Ga DB (As_2O back-bonded) near Al2O3/In0.5Ga0.5As(001) with cation termination, 0.5 Å into the In0.5Ga0.5As from interface 2, the lower cation-terminated (001) face of In0.5Ga0.5As against Al2O3, total charge 0, reaction: Ga-H + H′2 → Ga-H′ + HH′ by r2SCAN+rVV10 (remark: one path at one site in one model; not checked against measurements) → energy of the transition state with respect to a lone neutral passivated site and a free H2 molecule 0.79 eV, FS energy vs. lone neutral passivated center and H2(g) 0.07 eV